YAsO3 [R3m] | MACE-MPA-0 (machine-learned potential) | shear modulus (Hill average): 21.67 GPa | Young's modulus (Hill average): 59.02 GPa | highest zone-centre vibration of the computed cell: 726.6 cm⁻¹ | Poisson's ratio (Hill average): 0.361 | longitudinal speed of sound in a polycrystal: 5.049 km/s | transverse speed of sound in a polycrystal: 2.352 km/s
CsKS [P4/nmm] | PET-OMAD-S+D3(BJ) (machine-learned potential) | shear modulus (Hill average): 8.70 GPa | Young's modulus (Hill average): 22.91 GPa | elastic constant C11: 32.07 GPa | elastic constant C12: 10.57 GPa | elastic constant C13: 17.11 GPa | elastic constant C33: 35.04 GPa